DFT results

PBEsol gives nickeline (NiAs) (P6₃/mmc, #194) ((112̄0)-plane biaxial strain: +2%) a relative change in the (112̄0) interplanar spacing of -2.395 %.
PBEsol gives rhombohedral Ca₂PI (R3̄m, #166) ((112̄0)-plane biaxial strain: -1.6%) a relative change in the (112̄0) interplanar spacing of 0.912 %.
PBEsol predicts that wurtzite BP ((112̄0)-plane biaxial strain: +0.8%) has a relative change in the (112̄0) interplanar spacing of -0.168 %.
PBEsol gives hexagonal LiO (P63/mmc) (-1.5% biaxial strain in the (11-20) plane) a relative change in the (112̄0) interplanar spacing of 0.667 %.